First-principles data

When CaGa4O7 in No. 15 (biaxial ε∥ = +1%, (001) plane) is calculated with DFT (PBE), the me* is 0.36 mₑ.
When HgPbSeTe in No. 160 is calculated with PBE+D3(BJ) (remark: doubtful: the gap is so narrow that the bands may be inverted), the me* is 0.06 mₑ.